Simulation summary

## Cs₃VF₈ (cesium vanadium fluoride) [P6₃mc, hexagonal]
r2SCAN+U results
electronic permittivity: 2.50
lowest optical vibration at Γ: 15 cm⁻¹
highest vibration at Γ, with the longitudinal shift: 628 cm⁻¹
mean frequency of the polar vibrations: 93 cm⁻¹

## Li₂HgSiO₄ [Pmn2₁, orthorhombic]
HSE06 results
calculated least direct gap: 3.65 eV
calculated band gap with spin-orbit coupling: 3.08 eV
density: 5.67 g/cm³
energy above competing phases: 10 meV/atom

## B2 ScZn
r2SCAN results
resistivity at 300 K of a square wire 8 nm wide in r2SCAN, with any correction for spin-orbit coupling: 30.8 μΩ cm
Drude lifetime of the electrons at 300 K in r2SCAN, with any correction for spin-orbit coupling: 10.6 fs
phonon-limited resistivity at 77 K by Ziman's formula in r2SCAN, with any correction for spin-orbit coupling: 3.23 μΩ cm
plasma energy in r2SCAN: 4.75 eV
rise of the phonon-limited resistivity with temperature at 300 K in r2SCAN, with any correction for spin-orbit coupling: 0.364 % per K
ratio of the highest to the lowest resistivity by direction in r2SCAN, with any correction for spin-orbit coupling: 1.00

## CdIn₂SnAs₄ (cadmium indium tin arsenide) [I-42m, tetragonal], (211)-oriented surface
r2SCAN results
surface energy: 0.6 J/m2

## pyrochlore samarium dititanate
HSE06 results
volume: 12 Å³/atom

## Al2SnTe [I-42d], (211) surface
r2SCAN+rVV10 results
surface energy: 0.7 J/m2

## (10-13)-oriented Lu₃P₂Se surface [P-3m1, trigonal]
r2SCAN results
surface energy: 1.0 J/m2

## Sc₃GaS₆ (scandium gallium sulfide) [R3, rhombohedral]
Slack's formula on r2SCAN's elastic constants results
lattice thermal conductivity at 300 K by Slack's formula: 3.1 W/(m K)

## HgZrS₂ (mercury zirconium sulfide) [R-3m, rhombohedral]
rev-vdW-DF2 results
net moment: 0.0 μB/atom

## Sc₃TiN₄ (scandium titanium nitride) [Pm-3m, cubic]
r2SCAN results
energy of formation: -2.1 eV/atom

## Mg₂AlCr₃S₈ (magnesium aluminum chromium sulfide) [R-3m, rhombohedral]
r2SCAN results
density: 3.07 g/cm³
energy above competing phases: 1 meV/atom
cohesive energy: 4.22 eV/atom

## Bi₄Se₃S₃ [R3m, rhombohedral]
HSE06+D3 results
remark: without spin-orbit coupling
calculated band gap: 0.7 eV

## CuCdAlS₃ (copper cadmium aluminum sulfide) [C222, orthorhombic]
r2SCAN+rVV10 results
net moment: 0.0 μB/atom

## Ra₅Ta₄O₁₅ (radium tantalum oxide) [P-3m1, trigonal]
r2SCAN results
bulk modulus: 119 GPa

## SrMg9Al3 [C2/m]
PBEsol results
net moment: 0.0 μB/atom

## tetradymite-type Bi₂Te₂Se
r2SCAN+D4 results
energy of formation: -0.3 eV/atom
measured: formation enthalpy -112 kJ/mol